Computed values

DFT (PBEsol) predicts that the (110) surface of antifluorite Li2S (Fm-3m) (6.1 Å film) has a surface energy of 0.58 J/m^2.

DFT (PBE) gives the (010) surface plane of orthorhombic W2VGe2Si4 (Fmmm) (8.0-Å-thick slab) a surface energy of 1.89 J/m^2.

revPBE gives the (11-20) surface plane of rhombohedral PtNi (R-3m) (8.0-Å-thick slab) a surface energy of 2.15 J/m^2.

optB88-vdW gives the (100) surface plane of orthorhombic ZnHg3MgTe5 (Imm2) (4.5-Å-thick slab) (remark: doubtful: it includes the strain energy of another functional's geometry) a surface energy of 0.30 J/m^2.

DFT (PBE) predicts that the (001) surface plane of cubic manganese disulphide (MnS2) (Pa-3) (5.5-Å-thick slab) has a surface energy of 0.52 J/m^2.

DFT (PBEsol) gives the (010) surface plane of orthorhombic PdPtGeSi (Pmc2_1) (12.2-Å-thick slab) a surface energy of 1.74 J/m^2.

DFT (PBE) gives the (100) surface of D023 HfAl3 (I4/mmm) (4.0 Å film) a surface energy of 1.69 J/m^2.

DFT (PBEsol) predicts that the (11-20) surface plane of trigonal Ca2BaSb2 (P-3m1) (7.6-Å-thick slab) (remark: doubtful: it includes the strain energy of another functional's geometry) has a surface energy of 0.73 J/m^2.

PET-OMat-S (machine-learned potential) predicts that the (010) surface of MnIrSi (Pnma) (3.9 Å film) has a surface energy of 2.11 J/m^2.

PET-MAD-S 1.6 (machine-learned potential) predicts that the (11-20) surface plane of hexagonal MoVN2 (P-6m2) (5.6-Å-thick slab) has a surface energy of 2.88 J/m^2.

DFT (PBE) gives the (100) surface plane of orthorhombic NiZrSi2 (Pmn2_1) (7.7-Å-thick slab) (remark: doubtful: it includes the strain energy of another functional's geometry) a surface energy of 1.41 J/m^2.

PET-OMat-S (machine-learned potential) predicts that the (11-20) surface plane of trigonal ordered Ga0.5Al0.5N (P3m1) (7.9-Å-thick slab) has a surface energy of 1.96 J/m^2.

MACE-MPA-0 (machine-learned potential) gives the (100) surface plane of orthorhombic ordered InAs0.5Sb0.5 (Pmn2_1) (4.5-Å-thick slab) a surface energy of 0.35 J/m^2.

PET-OMat-S (machine-learned potential) gives the (111) surface plane of Cu3Au-type MnPt3 (6.8-Å-thick slab) a surface energy of 1.61 J/m^2.

MEAM (force field) predicts that the (001) surface of Co3Pd2 (C2/m) (12.3 Å film) has a surface energy of 2.19 J/m^2.

PET-MAD-S 1.6+D3(BJ) (machine-learned potential) predicts that the (100) surface plane of argutite (germanium(IV) oxide) (8.9-Å-thick slab) has a surface energy of 1.38 J/m^2.